Simulation summary

When Fe6Co5Ni [Cmmm] (+0.5% equibiaxial strain in (001)) is calculated with DFT (PBEsol), the near-Fermi-level density of states (DOS, window half-width ≈ 0.4 eV) is 0.947 states/eV per atom, the spin polarization P close to the Fermi level is -66.04 %, the largest on-site spin moment is 2.712 Bohr magnetons, the energy relative to the unstrained structure is 0.302 meV per atom and the average in-plane stress (tensile positive) is 0.853 GPa. When InAlAsBi [Pm] is calculated with r2SCAN meta-GGA, the lowest zone-center optical phonon frequency (negative if imaginary) is 32.63 1/cm.